DFT results

formula  case  functional  remark  result
the reaction COH* → CO* + H* on Al-terminated θ-CuAl2(001)  -  harmonic transition-state theory on rev-vdW-DF2  this method missed its lab check on barriers  log₁₀ of the forward rate constant kf (s⁻¹) at 200 °C 4.1; log₁₀ of the forward rate constant kf (s⁻¹) at 300 °C 5.5; log₁₀ of the forward rate constant kf (s⁻¹) at 400 °C 6.5; log10 of the backward rate constant in site⁻¹ s⁻¹ at 300 °C and unit coverages 3.1
the reaction CF3C(O)2CHC(CF3)O* → CHC(CF3)O* + CF3C(O)O* on Ir(111)  -  harmonic transition-state theory on RPBE//rev-vdW-DF2  -  log₁₀ of the forward rate constant kf (s⁻¹) at 200 °C 12.1; log₁₀ of the forward rate constant kf (s⁻¹) at 300 °C 12.3; log₁₀ of the forward rate constant kf (s⁻¹) at 400 °C 12.4; log10 of the backward rate constant in site⁻¹ s⁻¹ at 300 °C and unit coverages -1.0
surface reaction Ru(OH)F4_ads → RuOF4_ads + H_ads on single-crystal Ru(0001)  -  harmonic transition-state theory on r2SCAN+rVV10//rev-vdW-DF2  the same calculation in rev-vdW-DF2 missed its lab check on barriers  log₁₀ of the forward rate constant kf (s⁻¹) at 200 °C 3.6; log₁₀ of the forward rate constant kf (s⁻¹) at 300 °C 5.3; log₁₀ of the forward rate constant kf (s⁻¹) at 400 °C 6.5; log10 of the backward rate constant in site⁻¹ s⁻¹ at 300 °C and unit coverages 3.2
the reaction Mo(CO)4* → Mo(CO)3* + CO* on Mo/N-terminated β-Mo2N(001)  -  harmonic transition-state theory on RPBE//rev-vdW-DF2  a bond is so stretched that an adsorbate may be little more than its pieces; a ligand is bound by another atom than usual; the saddle has no imaginary mode on a rigid slab  log₁₀ of the forward rate constant kf (s⁻¹) at 200 °C 8.2; log₁₀ of the forward rate constant kf (s⁻¹) at 300 °C 9.0; log₁₀ of the forward rate constant kf (s⁻¹) at 400 °C 9.5
*CH3CH(CH3)NCHCH3 → *CH3CH(CH3)NCCH3 + *H on the Ni/Si-terminated NiSi(111) facet  -  harmonic transition-state theory on RPBE//rev-vdW-DF2  -  log₁₀ of the forward rate constant kf (s⁻¹) at 200 °C 9.4; log₁₀ of the forward rate constant kf (s⁻¹) at 300 °C 10.1; log₁₀ of the forward rate constant kf (s⁻¹) at 400 °C 10.6; log10 of the backward rate constant in site⁻¹ s⁻¹ at 300 °C and unit coverages 6.2; log10 of the reactive sticking coefficient at 300 °C -3.3
the reaction RuO4* → RuO3* + O* on Al-terminated RuAl(100) precovered with 22.3 Ru per nm²  1.07 nm² cell  harmonic transition-state theory on r2SCAN+rVV10//rev-vdW-DF2  the same calculation in rev-vdW-DF2 missed its lab check on clean surfaces' barriers; the program warned about an electronic state; it may split as it lands; the surface itself rearranges; the layer rearranges into a lower form than its reference; the layer is metastable; may be too fast, as any rise to the separated fragments isn't counted  log₁₀ of the forward rate constant kf (s⁻¹) at 200 °C -3.0; log₁₀ of the forward rate constant kf (s⁻¹) at 300 °C -0.1; log₁₀ of the forward rate constant kf (s⁻¹) at 400 °C 2.0
Mo(CO)* ⟶ Mo* + CO* dissociation on the Si-terminated (112) facet of MoSi2 (tetragonal phase)  -  harmonic transition-state theory on RPBE//rev-vdW-DF2  -  log₁₀ of the forward rate constant kf (s⁻¹) at 200 °C -2.2; log₁₀ of the forward rate constant kf (s⁻¹) at 300 °C 0.2; log₁₀ of the forward rate constant kf (s⁻¹) at 400 °C 2.0; log10 of the backward rate constant in site⁻¹ s⁻¹ at 300 °C and unit coverages 12.3
loss of one O atom from adsorbed CH3O to the surface, forming CH3* and O*, on Al-terminated Al3Ta(110)  -  harmonic transition-state theory on optB88-vdW//rev-vdW-DF2  the same calculation in rev-vdW-DF2 missed its lab check on barriers; a structure isn't fully relaxed  log₁₀ of the forward rate constant kf (s⁻¹) at 200 °C -0.4; log₁₀ of the forward rate constant kf (s⁻¹) at 300 °C 2.1; log₁₀ of the forward rate constant kf (s⁻¹) at 400 °C 3.9; log10 of the backward rate constant in site⁻¹ s⁻¹ at 300 °C and unit coverages -6.9
*CH3OH → *CH3O + *H on the N/Ti-terminated TiN(100) facet  -  harmonic transition-state theory on optB88-vdW//rev-vdW-DF2  the same calculation in rev-vdW-DF2 missed its lab check on barriers  log₁₀ of the forward rate constant kf (s⁻¹) at 200 °C 9.5; log₁₀ of the forward rate constant kf (s⁻¹) at 300 °C 10.0; log₁₀ of the forward rate constant kf (s⁻¹) at 400 °C 10.3; log10 of the backward rate constant in site⁻¹ s⁻¹ at 300 °C and unit coverages 5.2; log10 of the reactive sticking coefficient at 300 °C -0.2
the reaction Sc(C2H4)Cl2* → ScCl2* + C2H4* on Al/Sc-terminated Al3Sc(111)  -  harmonic transition-state theory on r2SCAN+rVV10//rev-vdW-DF2  the same calculation in rev-vdW-DF2 missed its lab check on barriers  log₁₀ of the forward rate constant kf (s⁻¹) at 200 °C 8.9; log₁₀ of the forward rate constant kf (s⁻¹) at 300 °C 9.9; log₁₀ of the forward rate constant kf (s⁻¹) at 400 °C 10.6; log10 of the backward rate constant in site⁻¹ s⁻¹ at 300 °C and unit coverages 8.6
HCOOH* dissociation to HCOO* + H* on Cl/Mo(110) with 5.3 Cl atoms/nm²  supercell area of 1.12 nm²  harmonic transition-state theory on optB88-vdW//rev-vdW-DF2  the same calculation in rev-vdW-DF2 missed its lab check on clean surfaces' barriers; the layer rearranges into a higher form than its reference, and a lower one may exist; the barrier may be too high, as the path starts above the reactants' lowest state  log₁₀ of the forward rate constant kf (s⁻¹) at 200 °C 9.6; log₁₀ of the forward rate constant kf (s⁻¹) at 300 °C 10.4; log₁₀ of the forward rate constant kf (s⁻¹) at 400 °C 11.0; log10 of the backward rate constant in site⁻¹ s⁻¹ at 300 °C and unit coverages -1.9
SiCl2I* → SiClI* + Cl* step on the Ni-terminated δ-Ni2Si(100) slab (axes b < a < c)  -  harmonic transition-state theory on r2SCAN+rVV10//rev-vdW-DF2  the same calculation in rev-vdW-DF2 missed its lab check on barriers; a bond is so stretched that an adsorbate may be little more than its pieces  log₁₀ of the forward rate constant kf (s⁻¹) at 200 °C 9.4; log₁₀ of the forward rate constant kf (s⁻¹) at 300 °C 10.0; log₁₀ of the forward rate constant kf (s⁻¹) at 400 °C 10.4
reaction TiCpCl* → TiCl* + (Cp)* on Si-terminated C54-TiSi2(111) precovered with 8.8 Si per nm²  supercell area of 1.36 nm²  harmonic transition-state theory on rev-vdW-DF2  this method missed its lab check on clean surfaces' barriers; the saddle is mainly another motion than the bond's breaking  log₁₀ of the forward rate constant kf (s⁻¹) at 200 °C 0.2; log₁₀ of the forward rate constant kf (s⁻¹) at 300 °C 2.5; log₁₀ of the forward rate constant kf (s⁻¹) at 400 °C 4.2; log10 of the backward rate constant in site⁻¹ s⁻¹ at 300 °C and unit coverages 10.9
elementary step Ni(CH2CHCH2)(CH2CHCH)* + * → Ni(CH2CHCH2)* + CH2CHCH* on Si-terminated NiSi2(111)  -  harmonic transition-state theory on optB88-vdW//rev-vdW-DF2  the same calculation in rev-vdW-DF2 missed its lab check on barriers  log₁₀ of the forward rate constant kf (s⁻¹) at 200 °C 10.9; log₁₀ of the forward rate constant kf (s⁻¹) at 300 °C 11.3; log₁₀ of the forward rate constant kf (s⁻¹) at 400 °C 11.6; log10 of the backward rate constant in site⁻¹ s⁻¹ at 300 °C and unit coverages 7.1
TaI3* → TaI2* + I* on the N-terminated ε-TaN(10-11) surface  -  harmonic transition-state theory on r2SCAN+rVV10//rev-vdW-DF2  the same calculation in rev-vdW-DF2 missed its lab check on barriers  log₁₀ of the forward rate constant kf (s⁻¹) at 200 °C 11.9; log₁₀ of the forward rate constant kf (s⁻¹) at 300 °C 12.0; log₁₀ of the forward rate constant kf (s⁻¹) at 400 °C 12.0; log10 of the backward rate constant in site⁻¹ s⁻¹ at 300 °C and unit coverages 10.5
reaction Al(N(CH3)2)3Cl* → Al(N(CH3)2)2Cl* + N(CH3)2* on Al-terminated γ-TiAl(110)  -  harmonic transition-state theory on rev-vdW-DF2  this method missed its lab check on barriers  log₁₀ of the forward rate constant kf (s⁻¹) at 200 °C 7.3; log₁₀ of the forward rate constant kf (s⁻¹) at 300 °C 8.3; log₁₀ of the forward rate constant kf (s⁻¹) at 400 °C 9.0; log10 of the backward rate constant in site⁻¹ s⁻¹ at 300 °C and unit coverages 2.5